Calculated properties

Calculations on an isolated neutral La–Pt atom pair (minimum-energy electronic state among those found) with scalar-relativistic r2SCAN yield a highest occupied molecular orbital (HOMO) energy at r = 0.9 Å of -2.58 eV, a highest occupied molecular orbital (HOMO) energy at r = 1 Å of -1.97 eV, a highest occupied molecular orbital (HOMO) energy at r = 1.1 Å of -2.20 eV, a highest occupied molecular orbital (HOMO) energy at r = 1.2 Å of -2.40 eV, a highest occupied molecular orbital (HOMO) energy at r = 1.3 Å of -2.49 eV and a highest occupied molecular orbital (HOMO) energy at r = 1.4 Å of -2.48 eV.